Computed values

Formula, System, Functional, Remark, z − z(top heavy atom of the adsorbate-free surface) [Å]
amorphous SiO₂ with 4.1 Si-CH₃ groups/nm², "F atom (bonded to Hf; F-Hf 1.90 Å; one of 2 alike) of intact adsorbed HfF4, coverage 0.69 per nm²", r²SCAN+rVV10, "one small patch, and a learned potential made the glass", 1.1
"Si(100)-p(2×2) (clean, buckled dimers)", "C atom (bonded to O and Mo; C-O 1.14 Å, C-Mo 2.11 Å; one of 2 alike) of intact adsorbed Mo(CO)6, coverage 0.85 per nm²", r²SCAN+rVV10, "at best metastable, as a reacted form is lower", 3.8
clean α-Al₂O₃(0001), "Cl atom (in Cl5Si2; bonded to Si, and to Al of the surface; Cl-Si 2.20 Å, Cl-surface Al 2.51 Å; one of 2 alike) of reacted Si2Cl6 (split into Cl5Si2 (on Al and O) and Cl (on Al)), coverage 0.73 per nm²", r²SCAN+rVV10, other products may be lower, 2.5
clean CoSi₂(111) surface with Si–Co–Si trilayer termination, "N atom (bonded to 2 C and Sn, and to Si of the surface; N-C 1.48 to 1.49 Å, N-Sn 2.33 Å, N-surface Si 1.94 Å) of intact adsorbed Sn(NMe2)4, coverage 0.91 per nm²", r²SCAN+rVV10, "partly dissociated, with a bond stretched by over 18%; at best metastable, as a reacted form is lower", 1.9
pristine Ru(0001), "F atom (in F5Mo; bonded to Mo, and to Ru of the surface; F-Mo 2.11 Å, F-surface Ru 2.16 Å; one of 2 alike) of the adsorbed product of the step MoF6 → MoF5* + F*, coverage 0.99 per nm²", r²SCAN+rVV10, the product may have lower forms, 2.1
(0001) surface of β-Si₃N₄ with NH₂ and NH coverages of 6.0 and 6.0 nm⁻², "C atom (bonded to 3 F and C; C-F 1.32 to 1.36 Å, C-C 1.55 Å) of intact adsorbed hexafluoroacetylacetone (enol), coverage 0.67 per nm²", r²SCAN+rVV10, "at best metastable, as a reacted form is lower", 2.1
"Ge(100)-p(2×2) (clean, buckled dimers)", "Cl atom (in Cl3Hf; bonded to Hf; Cl-Hf 2.29 Å) of the adsorbed product of the step HfCl4 → HfCl3* + Cl*, coverage 0.78 per nm²", r²SCAN+rVV10, the product may have lower forms, 3.2
pristine Ir(111), "Zr atom (in C9H17N2Zr; bonded to 2 N and 5 C, and to 3 Ir of the surface) of reacted ZrCp(NMe2)3 (split into C9H17N2Zr (on Ir) and C2H6N (on Ir)), coverage 0.98 per nm²", r²SCAN+rVV10, other products may be lower, 2.4
"hydroxylated monoclinic HfO2(-111), with 2.3 terminal OH and 2.3 bridging OH per nm²", "Cl atom (bonded to Si, and to Hf of the surface; Cl-Si 2.32 Å, Cl-surface Hf 2.68 Å) of intact adsorbed Si(nPr)Cl3, coverage 0.76 per nm²", r²SCAN+rVV10, "at best metastable, as a reacted form is lower", 0.8
bare amorphous InGaZnO4, "Cl atom (bonded to Si; Cl-Si 2.19 Å) of intact adsorbed Si2Cl6, coverage 0.86 per nm²", r²SCAN+rVV10, "one small patch, and a learned potential made the glass; at best metastable, as a reacted form is lower", 1.4
bare (110) face of NiAl, "F atom (bonded to Mo; F-Mo 1.85 Å) of intact adsorbed MoF6, coverage 1.08 per nm²", r²SCAN+rVV10, "partly dissociated, with a bond stretched by over 18%", 2.8
pristine Rh(111), "C atom (bonded to O and 2 C, and to Rh of the surface; C-O 1.40 Å, C-C 1.44 to 1.51 Å, C-surface Rh 2.08 Å) of intact adsorbed hexafluoroacetylacetone (enol), coverage 1.01 per nm²", r²SCAN+rVV10, -, 2.2
bare RuAl(110), "F atom (in F5Mo; bonded to Mo, and to Al of the surface; F-Mo 2.06 Å, F-surface Al 1.84 Å) of reacted MoF6 (split into F5Mo (on Al and Ru) and F (on Al and Ru)), coverage 1.00 per nm²", r²SCAN+rVV10, other products may be lower, 1.9
pristine Mo(110), "C atom (bonded to 3 F and C; C-F 1.34 to 1.36 Å, C-C 1.51 Å) of intact adsorbed hexafluoroacetylacetone (enol), coverage 0.89 per nm²", r²SCAN+rVV10, -, 3.2
bare anatase TiO2(101), "F atom (in F5Mo; bonded to Mo; F-Mo 1.81 Å; one of 2 alike) of reacted MoF6 (split into F5Mo (on O and Ti) and F (on Ti)), coverage 0.86 per nm²", r²SCAN+rVV10, other products may be lower, 2.7